Benchmark for KSmO2 (R-3m)

Lattice constant a
- calculated, GGA-PBEsol: 3.532 Å
- experiment: 3.55 Å (α-NaFeO2 type, X-ray powder diffraction)

Lattice constant c
- calculated, GGA-PBEsol: 18.4 Å
- experiment: 18.55 Å (α-NaFeO2 type, X-ray powder diffraction)

Density
- calculated, HSE06: 5.37 g/cm³
- calculated, r²SCAN+rVV10: 5.44 g/cm³
- calculated, GGA-PBEsol: 5.548 g/cm³
- calculated, r²SCAN: 5.39 g/cm³
- experiment: 5.43 g/cm³ (α-NaFeO2 type, powder, directly measured, not X-ray density)